a Si dangling bond (backed by two Si and one O) near the interface of HfSiO4 on Si(001), 0.6 Å into the Si from interface 2, the lower (001) face of Si against HfSiO4, Fermi level at the VBM of Si, against H2 molecules | HSE (remark: one site in one model; not checked against measurements) | E^f (q = +1), H-passivated site as reference: 0.85 eV | E^f (q = 0), H-passivated site as reference: 1.23 eV
near-interface C dangling bond with three Si back-bonds at SiO2/4H-SiC(11-20), 0.9 Å into the 4H-SiC from interface 1, Fermi level at the VBM of 4H-SiC, against H2 molecules | HISS (remark: one site in one model; not checked against measurements) | E^f (q = +1), H-passivated site as reference: 2.32 eV | E^f (q = 0), H-passivated site as reference: 2.23 eV | E^f (q = -1), H-passivated site as reference: 4.56 eV
Si dangling bond (backed by three O) near the interface of nitrided SiO2 on Si0.75Ge0.25(110) strained to Si, 6.1 Å into the amorphous SiO2 from interface 1, Fermi level at the VBM of Si0.75Ge0.25, against H2 molecules | HISS (remark: one site in one model; not checked against measurements) | E^f (q = +1), H-passivated site as reference: 1.73 eV | E^f (q = 0), H-passivated site as reference: 2.02 eV | E^f (q = -1), H-passivated site as reference: 4.28 eV
a Si dangling bond (backed by three N) near the interface of SiO2 on Si3N4 (model 2), 2.4 Å into the amorphous Si3N4 from interface 2, Fermi level at the VBM of amorphous Si3N4, against H2 molecules | HISS (remark: one site in one model; not checked against measurements) | E^f (q = +1), H-passivated site as reference: 0.35 eV | E^f (q = 0), H-passivated site as reference: 1.88 eV | E^f (q = -1), H-passivated site as reference: 5.05 eV
SiO2 on Si(111) (model 2), Si dangling bond (backed by three Si, a centre of the Pb family) near the interface, 1.1 Å into the Si from interface 2, Fermi level at the VBM of Si, against H2 molecules | HISS (remark: one site in one model; not checked against measurements) | E^f (q = +1), H-passivated site as reference: 1.00 eV | E^f (q = 0), H-passivated site as reference: 1.23 eV | E^f (q = -1), H-passivated site as reference: 2.56 eV
germanium dangling bond back-bonded to three germanium atoms near the interface of GeO2 with Ge(001) (model #2), d = 2.3 Å into Ge from interface 1, εF at EV of Ge, vs. H2 molecules | HISS (remark: one site in one model; not checked against measurements) | E^f (q = +1), H-passivated site as reference: 1.10 eV | E^f (q = 0), H-passivated site as reference: 0.95 eV | E^f (q = -1), H-passivated site as reference: 1.22 eV
trivalent Si center back-bonded to two Si atoms and one O atom near the interface of Si(001)/SiO2/ZrO2, 0.6 Å into the Si from interface 1, the upper (001) face of Si against SiO2, Fermi level at the VBM of Si, against H2 molecules | HSE (remark: one site in one model; not checked against measurements) | E^f (q = +1), H-passivated site as reference: 0.85 eV | E^f (q = 0), H-passivated site as reference: 1.26 eV | E^f (q = -1), H-passivated site as reference: 2.61 eV